{"formula": "ZrZn2Ge", "sg": "I4/mmm, No. 139", "xc": "MS-PBEl", "volume [Å³ per atom]": 17.2}
{"formula": "Mg2Rh3In", "sg": "Cmmm, No. 65", "case": "uniaxial strain ε = -2.25% along [100]", "xc": "optB88-vdW", "DOS within ~0.2 eV of E_F [states/eV per atom]": 0.419, "energy relative to the unstrained structure [meV atom⁻¹]": 4.520, "uniaxial stress (tension positive) [GPa]": -4.014}
{"formula": "TiAg3", "sg": "I4/mmm", "xc": "DFT-r2SCAN", "total magnetic moment per atom [μB per atom]": 0.26}
{"formula": "ordered CaAl0.5Ga0.5NbO5", "sg": "C2, No. 5", "xc": "EV93", "one-third of the trace of the high-frequency dielectric tensor": 4.232, "mean long-wavelength refractive index": 2.057}
{"formula": "ScAg2Zn3", "sg": "P6/mmm, No. 191", "xc": "DFT-HSE06", "enthalpy of formation [eV per atom]": -0.18}
{"formula": "CsCuCl2", "sg": "P4/nmm, No. 129", "xc": "DFT-r2SCAN", "enthalpy of formation [eV per atom]": -1.39}
{"formula": "SrCaCl4", "sg": "Cmmm", "xc": "DFT-r2SCAN", "calculated smallest direct gap [eV]": 5.972}
{"formula": "TaNb3Mo4", "sg": "Pmmm", "case": "+0.8% uniaxial strain along [010]", "xc": "DFT-HSE06", "lowest Γ-point phonon frequency excluding acoustic modes (imaginary reported as negative) [cm-1]": 92.76}
{"formula": "NaLiTiTeO6", "sg": "R3, No. 146", "xc": "GW (G0W0@HSE06)", "calculated electronic band gap [eV]": 5.66}
{"formula": "NaLaSe2", "sg": "P-3m1, No. 164", "xc": "B3LYP", "calculated smallest direct gap [eV]": 3.717}
{"formula": "HfTiZrSn", "sg": "P4mm", "xc": "DFT-PBEsol", "remark": "without LO-TO splitting", "highest optical phonon frequency at Γ [cm-1]": 208}
{"formula": "Rb2SrCd2S4", "sg": "C2/m, No. 12", "xc": "DD-RSH-CAM", "calculated electronic band gap [eV]": 3.62}
{"formula": "RbAlBrCl5", "sg": "P1, No. 1", "xc": "DFT-r2SCAN", "density ρ [g/cm³]": 2.249, "mean NN distance [angstrom]": 2.327, "a [angstrom]": 6.030, "b-axis length [angstrom]": 6.662, "cell length c [angstrom]": 7.021, "mean Br NN distance [angstrom]": 2.245}
{"formula": "tetragonal SiS2", "case": "uniaxial strain ε = +0.75% along [110]", "xc": "PBEsol on HSE06 bands+SOC", "directionally averaged electron mobility at 300 K [cm2/V·s]": 127.3, "electron mobility along the stress direction at 300 K [cm2/V·s]": 115.3, "μ_n (⊥ stress, avg., 300 K) [cm2/V·s]": 133.4, "μ_h (300 K, directional average) [cm2/V·s]": 22.99, "μ_h along the stress axis at 300 K [cm2/V·s]": 23.01, "300 K mobility of holes averaged over directions perpendicular to the stress [cm2/V·s]": 22.98}
{"formula": "Na2LiAg2AuC6", "sg": "C2, No. 5", "xc": "vdW-DF2", "reciprocal of the direction-averaged inverse hole effective mass [m_e]": 1.590, "maximum zone-centre vibrational frequency of the computational cell [cm-1]": 1963, "mixing enthalpy with respect to R32 Na2LiAg3C6 and R32 Na2LiAu3C6 [meV atom⁻¹]": -1.720}
{"formula": "AlGeS2", "sg": "R-3m, No. 166", "xc": "DFT-PBEsol", "ρ × λ (directional average) [10⁻¹⁶ Ω m²]": 24.13, "ρ_0λ within the basal plane [10⁻¹⁶ Ω m²]": 23.50, "ρλ along the c-axis [10⁻¹⁶ Ω m²]": 25.52, "Poisson's ratio ν_H in the Hill approximation": 0.318, "polycrystalline P-wave velocity [km/s]": 5.543, "polycrystalline transverse sound velocity [km/s]": 2.862}